First-principles data

| crystal | symmetry | system | method | remark | result |
|---|---|---|---|---|---|
| ordered PbSe0.2Te0.8 | C2/m | biaxial ε∥ = +3%, (010) plane | PBEsol | - | strain energy per atom 14.96 meV atom⁻¹; mean in-plane normal stress in the tension-positive convention 2.354 GPa |
| ordered Zr0.5Ti0.5S2 | P-3m1 | biaxial ε∥ = -0.75%, (0001) plane | PET-OMAD-S+D3(BJ) (machine-learned potential) | - | strain energy per atom 1.024 meV atom⁻¹; mean in-plane normal stress in the tension-positive convention -1.188 GPa |
| ZnAlAsSe | R3m | -0.5% biaxial strain in the (0001) plane | r2SCAN | - | strain energy per atom 0.581 meV atom⁻¹; mean in-plane normal stress in the tension-positive convention -0.771 GPa |
| hexagonal GaP | - | biaxial ε∥ = +1.5%, (11-20) plane | r2SCAN | - | strain energy per atom 5.363 meV atom⁻¹; mean in-plane normal stress in the tension-positive convention 2.890 GPa |
| AlAs | - | biaxial ε∥ = +1.5%, (001) plane | GFN1-xTB (tight binding) | - | strain energy per atom 2.155 meV atom⁻¹; mean in-plane normal stress in the tension-positive convention 1.042 GPa |
| gamma-Si3N4 | Fd-3m | uniaxial [001] strain of +1.6% | LAK | - | strain energy per atom 2.958 meV atom⁻¹; stress along the uniaxial loading direction (positive for tension) 7.206 GPa |
| CaMg2N2 | P-3m1 | uniaxial strain ∥ [0001]: -2.25%, transverse dimensions constant | BLYP | - | strain energy per atom 3.896 meV atom⁻¹; stress along the uniaxial loading direction (positive for tension) -4.000 GPa |
| InAl2As3 | Imm2 | biaxial ε∥ = -1.2%, (001) plane | GFN1-xTB (tight binding) | - | strain energy per atom 1.285 meV atom⁻¹; mean in-plane normal stress in the tension-positive convention -0.778 GPa |
| tetragonal YNbO4 | I41/a | (001) in-plane biaxial strain of +2.4%, no out-of-plane cell relaxation | r2SCAN-L | - | strain energy per atom 14.27 meV atom⁻¹; mean in-plane normal stress in the tension-positive convention 7.905 GPa |
| CsLi2BiBr6 | R-3 | biaxial ε∥ = +1%, (10-10) plane | r2SCAN+D4 | - | strain energy per atom 0.583 meV atom⁻¹; mean in-plane normal stress in the tension-positive convention 0.250 GPa |
| NbRhSn | F-43m | uniaxial strain ∥ [111]: +1.5%, transverse dimensions constant | OFR2 | - | strain energy per atom 3.187 meV atom⁻¹; stress along the uniaxial loading direction (positive for tension) 3.810 GPa |
| RbHgScF6 | P312 | uniaxial [11-20] strain of -2.4% | PBEsol | - | strain energy per atom 0.867 meV atom⁻¹; stress along the uniaxial loading direction (positive for tension) -0.575 GPa |
| SnSi4Ge2C | Cm | -4.5% biaxial strain in the (001) plane | LDA | doubtful | strain energy per atom 39.39 meV atom⁻¹ |
| cassiterite (SnO2) | - | biaxial ε∥ = -3%, (110) plane | rigid-ion Morse (force field) | - | strain energy per atom 37.91 meV atom⁻¹; mean in-plane normal stress in the tension-positive convention -18.01 GPa |
| Rb2Zn2OSe2 | C2/m | uniaxial [100] strain of +1% | PET-OMat-S+D3(BJ) (machine-learned potential) | - | strain energy per atom 0.607 meV atom⁻¹; stress along the uniaxial loading direction (positive for tension) 0.813 GPa |
| C15 ZrCo2 | - | uniaxial strain ∥ [001]: +1.6%, transverse dimensions constant | EAM (force field) | - | strain energy per atom 2.442 meV atom⁻¹; stress along the uniaxial loading direction (positive for tension) 3.467 GPa |